First-principles data

Formula & Symmetry & experimental value & Functional & Incompressibility [GPa] \\
\hline
HfPtSi & Pnma & - & DFT-PBEsol & 210 \\
zinc-blende gallium mononitride & - & GaN (hexagonal, P63mc): bulk modulus 188 GPa & DFT-PBEsol & 188 \\
face-centered cubic platinum & - & bulk modulus 278 GPa (compressibility) & DFT-PBEsol & 293 \\
body-centered cubic elemental sodium & - & bulk modulus 6.4 GPa (298 K) & DFT-PBEsol & 8 \\